DFT (PBE) run on Fe₆PtGa intermetallic in No. 123 finished: unit-cell parameter a = 3.724 Å, unit-cell parameter c = 7.279 Å, crystal density = 9.868 g/cm3, mean nearest-neighbor separation = 2.585 Å
PET-OMat-S (machine-learned potential) run on gold strontium hydride AuSrH₃ in No. 221 finished: formation enthalpy = -0.31 eV per atom